trigonal ordered AlI1.5Br1.5 (P31m) (temperature: 300, doping: 19) was studied in a relaxation time of 10 fs in r2SCAN with spin-orbit coupling, where its maximum n-type power factor at room temperature (τ = 10 fs) equals 3.7 μW/(cm K²) and its p-type PF_max (300 K, τ = 10 fs) equals 7.9 μW/(cm K²).
PtZn6Ge (Fm-3m) (wavelength: 532, thickness: 10) was studied in PBEsol, for the best-conducting or the mean polarisation, where its lowest plasmon energy for the electric field along the most conductive direction or averaged over directions equals 14.26 eV.
Within r2SCAN meta-GGA, Na2Ca(CO3)2 (P1) is found to have a static k value of 7.
Within HSE06 hybrid DFT, triclinic ordered In0.5Ga0.5S (P-1) is found to have a calculated E_gap of 2.4 eV.
Within r2SCAN meta-GGA, rhombohedral NaNbMoO6 (R3) is found to have an E_hull (compound itself excluded from the hull) of 50 meV atom⁻¹.
Within r2SCAN meta-GGA, rhombohedral Zr3B4C (R-3m) is found to have a ΔEf of -1.0 eV per atom.
Within r2SCAN+rVV10, rhombohedral Li3Mg2Co3O8 (R-3m) is found to have a calculated E_gap of 1.9 eV.
rhombohedral NaLi3FeH6 (R-3m) was studied in r2SCAN meta-GGA, where its cell volume per atom equals 9 Å^3/atom.